Calculated properties

formula	system	theory	remark	electron binding energy of occupied level 17, numbered downward from the highest with degenerate levels taken together [eV]
gaseous CF3CH=CHF	name: (E)-1,3,3,3-tetrafluoropropene	G0W0@ωB97X-D3(BJ)//ωB97X-D3(BJ)	not checked against measurements	41.1